First-principles data

PBEsol run on Mg2AuGaSe4(100) in No. 121, thickness t = 8.9 Å finished: electron affinity (EA) = 4.75 eV
HSEsol run on LiCdBO3(110) in No. 2, thickness t = 4.4 Å finished: electron affinity (EA) = 2.43 eV
PBEsol run on Sr2AsCl(11-20) in No. 166, thickness t = 11.1 Å finished: electron affinity (EA) = 2.75 eV
HSE06 run on SiSn(001) in No. 95, d_slab = 11.9 Å, hydrogen termination finished: electron affinity (EA) = 3.55 eV
r2SCAN run on Cd2HgSSe2(010) in No. 36, thickness t = 3.7 Å finished: electron affinity (EA) = 3.93 eV
PBEsol run on Lu2O3 in R-3c, (10-11) surface, 9.2 Å film finished: electron affinity (EA) = 2.32 eV [experiment: Lu2O3 (Ia-3): electron affinity = 2 eV]
HSE06 run on Bi3InSb2Te9, two-dimensional crystal (remark: doubtful) finished: electron affinity (EA) = 4.40 eV
HISS run on SrGaAlSe4 in P4/nbm, (100) surface, 15.3 Å film finished: electron affinity (EA) = 3.65 eV